{"compound": "triclinic Y3In3Se2S4", "space_group": "P1", "method": "r2SCAN", "highest Gamma-point phonon wavenumber of the calculated cell [cm^-1]": 269.0, "Voigt-Reuss-Hill Poisson ratio ν_VRH": 0.237, "speed of sound (longitudinal, polycrystalline) [km s⁻¹]": 2.855, "polycrystalline shear wave velocity [km s⁻¹]": 1.677, "Debye temperature from elastic constants [K]": 181.8}
{"compound": "HfMoZr6O16", "space_group": "I222", "method": "SevenNet-l3i5 (machine-learned potential)", "highest Gamma-point phonon wavenumber of the calculated cell [cm^-1]": 758.8, "HfZr3O8–MoZr3O8 mixing energy (C222 endmembers as reference) [meV atom⁻¹]": -1.214}